DFT results

formula & space group & case & method & remark & result \\
\hline
cubic CsCaCl3 & - & (110) in-plane biaxial strain of +3% & DFT-LDA & - & atomic volume 29.9 A^3/atom \\
Mn2 O3 S3 Y2 & P-4m2, tetragonal & - & GGA-PBEsol & - & atomic volume 15.6 A^3/atom \\
Al5 Ga3 Se4 Te4 & - & atomically thin sheet, +0.8% in-plane biaxial strain & HSE06@PBE & doubtful & VBM depth below vacuum 5.58 eV \\
Co3 Ni1 Si8 & Cmmm, orthorhombic & - & r²SCAN+rVV10 & - & mean density of states in a window of roughly ±0.4 eV centred on E_F 0.247 states/eV per atom \\
Ge4 S1 Te3 & Pm, monoclinic & (010) in-plane biaxial strain of +4.5% & DFT-LDA & doubtful & strain energy 22.29 meV/atom \\
I6 Li2 Pb1 Sn1 & P4/m, tetragonal & - & GGA-PBE & - & m_h* (harmonic average over directions) 0.159 mₑ \\
As1 Na1 Zn1 & P4/nmm, tetragonal & - & PET-OMat-S (machine-learned potential) & - & atomic volume 21.0 A^3/atom \\
Ge5 Si3 & R3m, rhombohedral & +2.25% uniaxial deformation along [0001], cell otherwise fixed & GFN1-xTB (tight binding) & - & strain energy 4.757 meV/atom; stress along the uniaxial loading direction (positive for tension) 2.814 GPa \\
cubic CsSnI3 & Pm-3m & -2.4% biaxial strain in the (111) plane, other dimensions held & PET-MAD-S 1.6 (machine-learned potential) & - & strain energy 6.301 meV/atom; average in-plane stress (tensile positive) -0.925 GPa \\
Cd1 Ge1 O7 Si1 Sn1 & P1, triclinic & +2.4% uniaxial deformation along [010], cell otherwise fixed & r²SCAN & - & m_e* 0.31 mₑ \\
B5 Ga1 N3 P3 & P3m1, trigonal & - & r²SCAN & - & mean density of states in a window of roughly ±0.4 eV centred on E_F 0.092 states/eV per atom \\
Ge2 Mg1 O6 Zn1 & R3, rhombohedral & - & r²SCAN & - & m_h* (harmonic average over directions) 2.279 mₑ; G_H 88.56 GPa; E_Hill 229.8 GPa; stiffness matrix element C11 380.8 GPa; stiffness matrix element C12 155.4 GPa \\
Al2 Ga1 N3 & P-3m1, trigonal & (10-10) in-plane biaxial strain of +2.4% & GGA-PBEsol & - & atomic volume 9.0 A^3/atom \\
CO2 & P6222 & at 9 GPa & DFT-LDA & doubtful & m_e* 0.78 mₑ \\
C1 Fe2 S1 & Pmc21, orthorhombic & - & GGA-PBEsol & - & E_form -0.07 eV atom⁻¹ \\
Cu1 I2 P2 Ru2 & F-43m, cubic & - & RPBE & - & calculated band gap E_g 0.00 eV \\
Cu1 I2 O2 Sr2 & - & atomically thin sheet & GGA-PBEsol & doubtful & mean density of states in a window of roughly ±0.2 eV centred on E_F 0.138 states/eV per atom \\
F1 Li1 Nb4 O5 & P4/mmm, tetragonal & - & SevenNet-l3i5 (machine-learned potential) & - & E_form -2.18 eV atom⁻¹ \\
Al1 Ga2 P2 Sb1 & Imm2, orthorhombic & at the lattice parameters of Ga2AlAs2Sb & PET-MAD-S 1.6 (machine-learned potential) & without LO-TO splitting & maximum zone-center phonon frequency (no LO-TO splitting) 368 1/cm \\
Al2 Mn1 Te4 & Fmm2, orthorhombic & (001) in-plane biaxial strain of -0.8% & AM05+U & - & total magnetic moment per atom 0.00 μB/atom \\
hcp Ni & P63/mmc, hexagonal & - & MEAM (force field) & - & lowest zone-center optical phonon frequency (negative if imaginary) 156.5 1/cm \\
B1 In1 N2 & P3m1, trigonal & - & GGA-PBEsol & - & calculated band gap E_g 0.76 eV \\
Ag1 K1 O4 Sc2 & C2/m, monoclinic & uniaxial strain ε = +3% along [100] & GGA-PBEsol & - & atomic volume 13.4 A^3/atom \\
Ag2In3 & C2/m & - & GGA-PBEsol & - & atomic volume 21.1 A^3/atom \\